Calculated properties

crystal & space group & method & result \\
\hline
monoclinic Na4Mn3CrS8 (sodium manganese chromium sulfide) & C2/m & r2SCAN meta-GGA & first-neighbor distance r(Mn–S) 2.35 Å; first-neighbor distance r(Cr–S) 2.42 Å; first-neighbor distance r(Na–S) 2.79 Å \\
tetragonal Ca2LaIn9 intermetallic & P4/mmm & r2SCAN meta-GGA & In–In nearest-neighbor distance 3.28 Å; first-neighbor distance r(Ca–In) 3.30 Å; first-neighbor distance r(La–In) 3.33 Å \\
monoclinic C4H4BrCuO4PS & P2_1/c & r2SCAN+rVV10 & first-neighbor distance r(C–Br) 1.89 Å \\
monoclinic Y5Ge2O12 & C2/m & r2SCAN meta-GGA & first-neighbor distance r(Ge–O) 1.86 Å; first-neighbor distance r(Y–O) 2.27 Å \\